r2SCAN+rVV10 gives one H2O molecule on free-standing monolayer h-BN with a triangular 16-atom hole (ten B and six N) whose 12 rim atoms are replaced by O (physisorbed on the upper side of the relaxed defect, whose two faces are inequivalent) a largest displacement of an atom of the sheet of 0.10 Å and a net spin moment of 0.00 μB.